PBE predicts that Tl3Al in P-6m2 (at 1 GPa) has a volume of 27 Å³ per atom.
r2SCAN predicts that ScInN$_2$ in R-3m (external pressure of 8 GPa) has a volume of 12 Å³ per atom.